Task: estimate the r2SCAN result for monoclinic Zn2Sn3O8 (zinc tin oxide) in C2/m, no. 12.
Answer: lattice thermal conductivity along the a axis at 300 K from the Boltzmann transport equation with r2SCAN 11.93 W m-1 K-1, κL along b at 300 K (r2SCAN, phonon BTE) 21.58 W m-1 K-1, κph ∥ c (300 K, BTE, r2SCAN) 24.00 W m-1 K-1, Λ50 at 300 K (phonon BTE, r2SCAN) 163.1 nm, Tr(κL)/3 of the isotopically pure material at 300 K (BTE, r2SCAN functional) 19.14 W m-1 K-1 and four-phonon scattering fraction for heat-carrying modes at 300 K from the Boltzmann transport equation with r2SCAN 5.2 %

Task: estimate the r2SCAN result for Be6SiO8 in Cmc21.
Answer: lattice thermal conductivity along the a axis at 300 K from the Boltzmann transport equation with r2SCAN 81.87 W m-1 K-1, κL along b at 300 K (r2SCAN, phonon BTE) 67.58 W m-1 K-1, κph ∥ c (300 K, BTE, r2SCAN) 124.29 W m-1 K-1, Λ50 at 300 K (phonon BTE, r2SCAN) 192.6 nm, Tr(κL)/3 of the isotopically pure material at 300 K (BTE, r2SCAN functional) 92.24 W m-1 K-1 and four-phonon scattering fraction for heat-carrying modes at 300 K from the Boltzmann transport equation with r2SCAN 2.0 %

Task: estimate the r2SCAN result for orthorhombic intermetallic Ra2HgSn in Pmma, no. 51 (remark: without scattering by electrons; metallic, and in good metals electrons carry most of the heat; the lattice part leaves out scattering by electrons, so may be too high).
Answer: lattice thermal conductivity along the a axis at 300 K from the Boltzmann transport equation with r2SCAN 0.59 W m-1 K-1, κL along b at 300 K (r2SCAN, phonon BTE) 0.48 W m-1 K-1, κph ∥ c (300 K, BTE, r2SCAN) 0.22 W m-1 K-1, Tr(κL)/3 of the isotopically pure material at 300 K (BTE, r2SCAN functional) 0.43 W m-1 K-1 and maximum directional lattice thermal conductivity at 300 K from the Boltzmann transport equation with r2SCAN 0.59 W m-1 K-1

Task: estimate the r2SCAN+rVV10 result for cubic ordered Mg0.25Cd0.75Se in P-43m, no. 215.
Answer: lattice thermal conductivity along the a axis at 300 K from the Boltzmann transport equation with r2SCAN 4.73 W m-1 K-1, κL along b at 300 K (r2SCAN, phonon BTE) 4.73 W m-1 K-1, κph ∥ c (300 K, BTE, r2SCAN) 4.73 W m-1 K-1, Λ50 at 300 K (phonon BTE, r2SCAN) 100.6 nm, Tr(κL)/3 of the isotopically pure material at 300 K (BTE, r2SCAN functional) 4.80 W m-1 K-1 and four-phonon scattering fraction for heat-carrying modes at 300 K from the Boltzmann transport equation with r2SCAN 25.5 %

Q: What does r2SCAN give for wurtzite-derived Zn2PN3?
A: The lattice thermal conductivity along the a axis at 300 K from the Boltzmann transport equation with r2SCAN is 29.61 W m-1 K-1, the κL along b at 300 K (r2SCAN, phonon BTE) is 26.88 W m-1 K-1, the κph ∥ c (300 K, BTE, r2SCAN) is 33.73 W m-1 K-1, the Λ50 at 300 K (phonon BTE, r2SCAN) is 335.0 nm, the Tr(κL)/3 of the isotopically pure material at 300 K (BTE, r2SCAN functional) is 31.48 W m-1 K-1 and the four-phonon scattering fraction for heat-carrying modes at 300 K from the Boltzmann transport equation with r2SCAN is 5.3 %.

Q: What does r2SCAN+rVV10 give for hexagonal ordered W0.75Mo0.25S2 in P-6m2, no. 187?
A: The lattice thermal conductivity along the a axis at 300 K from the Boltzmann transport equation with r2SCAN is 184.19 W m-1 K-1, the κL along b at 300 K (r2SCAN, phonon BTE) is 184.19 W m-1 K-1, the κph ∥ c (300 K, BTE, r2SCAN) is 1.75 W m-1 K-1, the Λ50 at 300 K (phonon BTE, r2SCAN) is 370.3 nm, the Tr(κL)/3 of the isotopically pure material at 300 K (BTE, r2SCAN functional) is 164.50 W m-1 K-1 and the four-phonon scattering fraction for heat-carrying modes at 300 K from the Boltzmann transport equation with r2SCAN is 4.0 %.

Q: What does r2SCAN give for LaAgO2 in R-3m?
A: The lattice thermal conductivity along the a axis at 300 K from the Boltzmann transport equation with r2SCAN is 7.79 W m-1 K-1, the κL along b at 300 K (r2SCAN, phonon BTE) is 7.79 W m-1 K-1, the κph ∥ c (300 K, BTE, r2SCAN) is 9.34 W m-1 K-1, the Λ50 at 300 K (phonon BTE, r2SCAN) is 39.4 nm, the Tr(κL)/3 of the isotopically pure material at 300 K (BTE, r2SCAN functional) is 8.34 W m-1 K-1 and the four-phonon scattering fraction for heat-carrying modes at 300 K from the Boltzmann transport equation with r2SCAN is 13.9 %.

Task: estimate the r2SCAN+rVV10 result for rhombohedral PbInSeI in R3m, no. 160.
Answer: lattice thermal conductivity along the a axis at 300 K from the Boltzmann transport equation with r2SCAN 0.81 W m-1 K-1, κL along b at 300 K (r2SCAN, phonon BTE) 0.81 W m-1 K-1, κph ∥ c (300 K, BTE, r2SCAN) 0.68 W m-1 K-1, Λ50 at 300 K (phonon BTE, r2SCAN) 6.4 nm, Tr(κL)/3 of the isotopically pure material at 300 K (BTE, r2SCAN functional) 0.77 W m-1 K-1 and four-phonon scattering fraction for heat-carrying modes at 300 K from the Boltzmann transport equation with r2SCAN 13.0 %

Q: What does r2SCAN give for tetragonal PtS (platinum sulfide) in P4_2/m, no. 84?
A: The lattice thermal conductivity along the a axis at 300 K from the Boltzmann transport equation with r2SCAN is 32.77 W m-1 K-1, the κL along b at 300 K (r2SCAN, phonon BTE) is 32.77 W m-1 K-1, the κph ∥ c (300 K, BTE, r2SCAN) is 30.02 W m-1 K-1, the Λ50 at 300 K (phonon BTE, r2SCAN) is 154.0 nm, the Tr(κL)/3 of the isotopically pure material at 300 K (BTE, r2SCAN functional) is 34.43 W m-1 K-1 and the four-phonon scattering fraction for heat-carrying modes at 300 K from the Boltzmann transport equation with r2SCAN is 17.9 %.

Task: estimate the r2SCAN+rVV10 result for tetragonal Ba2AuP (barium gold phosphide) in I4_1/amd, no. 141.
Answer: lattice thermal conductivity along the a axis at 300 K from the Boltzmann transport equation with r2SCAN 1.94 W m-1 K-1, κL along b at 300 K (r2SCAN, phonon BTE) 1.94 W m-1 K-1, κph ∥ c (300 K, BTE, r2SCAN) 0.96 W m-1 K-1, Λ50 at 300 K (phonon BTE, r2SCAN) 10.6 nm, Tr(κL)/3 of the isotopically pure material at 300 K (BTE, r2SCAN functional) 1.61 W m-1 K-1 and four-phonon scattering fraction for heat-carrying modes at 300 K from the Boltzmann transport equation with r2SCAN 16.0 %

Task: estimate the r2SCAN result for tetragonal Ag2GaBO4 in I-4, no. 82.
Answer: lattice thermal conductivity along the a axis at 300 K from the Boltzmann transport equation with r2SCAN 1.60 W m-1 K-1, κL along b at 300 K (r2SCAN, phonon BTE) 1.60 W m-1 K-1, κph ∥ c (300 K, BTE, r2SCAN) 1.22 W m-1 K-1, Λ50 at 300 K (phonon BTE, r2SCAN) 4.4 nm, Tr(κL)/3 of the isotopically pure material at 300 K (BTE, r2SCAN functional) 1.48 W m-1 K-1 and four-phonon scattering fraction for heat-carrying modes at 300 K from the Boltzmann transport equation with r2SCAN 31.6 %

Task: estimate the r2SCAN result for monoclinic ZrSn3O8 (zirconium tin oxide) in P2/c, no. 13.
Answer: lattice thermal conductivity along the a axis at 300 K from the Boltzmann transport equation with r2SCAN 15.49 W m-1 K-1, κL along b at 300 K (r2SCAN, phonon BTE) 13.07 W m-1 K-1, κph ∥ c (300 K, BTE, r2SCAN) 16.86 W m-1 K-1, Λ50 at 300 K (phonon BTE, r2SCAN) 71.6 nm, Tr(κL)/3 of the isotopically pure material at 300 K (BTE, r2SCAN functional) 15.46 W m-1 K-1 and four-phonon scattering fraction for heat-carrying modes at 300 K from the Boltzmann transport equation with r2SCAN 3.0 %

Q: What does r2SCAN give for tetragonal Ag2AlBO4 in I-4, no. 82?
A: The lattice thermal conductivity along the a axis at 300 K from the Boltzmann transport equation with r2SCAN is 3.12 W m-1 K-1, the κL along b at 300 K (r2SCAN, phonon BTE) is 3.12 W m-1 K-1, the κph ∥ c (300 K, BTE, r2SCAN) is 2.63 W m-1 K-1, the Λ50 at 300 K (phonon BTE, r2SCAN) is 8.7 nm, the Tr(κL)/3 of the isotopically pure material at 300 K (BTE, r2SCAN functional) is 2.97 W m-1 K-1 and the four-phonon scattering fraction for heat-carrying modes at 300 K from the Boltzmann transport equation with r2SCAN is 27.8 %.

Q: What does r2SCAN+rVV10 give for tetragonal CdGa2SnP4 (cadmium gallium tin phosphide) in I-42m, no. 121?
A: The lattice thermal conductivity along the a axis at 300 K from the Boltzmann transport equation with r2SCAN is 27.38 W m-1 K-1, the κL along b at 300 K (r2SCAN, phonon BTE) is 27.38 W m-1 K-1, the κph ∥ c (300 K, BTE, r2SCAN) is 23.84 W m-1 K-1, the Λ50 at 300 K (phonon BTE, r2SCAN) is 327.5 nm, the Tr(κL)/3 of the isotopically pure material at 300 K (BTE, r2SCAN functional) is 28.93 W m-1 K-1 and the four-phonon scattering fraction for heat-carrying modes at 300 K from the Boltzmann transport equation with r2SCAN is 15.6 %.

Q: What does r2SCAN give for tetragonal PdS?
A: The lattice thermal conductivity along the a axis at 300 K from the Boltzmann transport equation with r2SCAN is 23.61 W m-1 K-1, the κL along b at 300 K (r2SCAN, phonon BTE) is 23.61 W m-1 K-1, the κph ∥ c (300 K, BTE, r2SCAN) is 18.15 W m-1 K-1, the Λ50 at 300 K (phonon BTE, r2SCAN) is 151.0 nm, the Tr(κL)/3 of the isotopically pure material at 300 K (BTE, r2SCAN functional) is 23.87 W m-1 K-1 and the four-phonon scattering fraction for heat-carrying modes at 300 K from the Boltzmann transport equation with r2SCAN is 14.0 %.

Q: What does r2SCAN+rVV10 give for orthorhombic RbK2InAs2 (rubidium potassium indium arsenide) in Cmce, no. 64?
A: The lattice thermal conductivity along the a axis at 300 K from the Boltzmann transport equation with r2SCAN is 1.00 W m-1 K-1, the κL along b at 300 K (r2SCAN, phonon BTE) is 0.66 W m-1 K-1, the κph ∥ c (300 K, BTE, r2SCAN) is 0.92 W m-1 K-1, the Λ50 at 300 K (phonon BTE, r2SCAN) is 20.4 nm, the Tr(κL)/3 of the isotopically pure material at 300 K (BTE, r2SCAN functional) is 0.86 W m-1 K-1 and the four-phonon scattering fraction for heat-carrying modes at 300 K from the Boltzmann transport equation with r2SCAN is 10.0 %.